Calculated properties

According to transition-state theory on HSE06-D3(BJ)//r²SCAN+rVV10, the etch step (*O)SiF3 + HCl(g) → *OH + SiClF3(g) (HCl breaking the last Si-O back bond; once the site has reacted with 2 HF) on (101) face of α-cristobalite SiO2 carrying 4.9 NH2 per nm² (computational cell spanning 1.63 nm² in the surface plane) (remark: r2SCAN+rVV10 missed its lab check on barriers; a higher saddle may lie on the way; the surface is metastable, as it has a lower form) has a log10 reaction rate (s⁻¹ per free site, from gas, 1 Torr, 250 °C) of -7.5 and a log10 reaction rate (s⁻¹ per free site, from gas, 1 Torr, 600 °C) of -3.6.

According to transition-state theory on RPBE//r²SCAN+rVV10, the reaction SiH2Cl2 → SiH2Cl* + Cl* (dissociative adsorption) on clean Ge(100)-p(2×2) with buckled dimers (cell cross-section 1.28 nm² parallel to the surface) (remark: r2SCAN+rVV10 missed its lab check on barriers; a barrierless path may exist) has a base-10 logarithm of the per-site rate (s⁻¹, per free site) of barrier crossing from the gas at 1 Torr and 100 °C of -7.8, a base-10 logarithm of the per-site rate (s⁻¹, per free site) of barrier crossing from the gas at 1 Torr and 200 °C of -6.0, a base-10 logarithm of the per-site rate (s⁻¹, per free site) of barrier crossing from the gas at 1 Torr and 300 °C of -4.8 and a base-10 logarithm of the per-site rate (s⁻¹, per free site) of barrier crossing from the gas at 1 Torr and 400 °C of -3.9.

According to transition-state theory on RPBE//r²SCAN+rVV10, the etch step (*Si)2(*SiH)Si• + CH3Cl(g) → (*Si)2(*SiH)SiCl + CH3(g) (the dangling bond taking Cl from CH3Cl) on H/Si(100)-(2×1) with H-Si-Si-H dimers (computational cell spanning 1.18 nm² in the surface plane) (remark: r2SCAN+rVV10 missed its lab check on barriers; semilocal DFT tends to lower or remove radicals' barriers) has a log10 reaction rate (s⁻¹ per free site, from gas, 1 Torr, 25 °C) of -2.6, a log10 reaction rate (s⁻¹ per free site, from gas, 1 Torr, 250 °C) of 0.2 and a log10 reaction rate (s⁻¹ per free site, from gas, 1 Torr, 600 °C) of 1.8.